Calculated properties

ZnAlBS4 in I-4, No. 82
functional: r2SCAN
bulk modulus: 69 GPa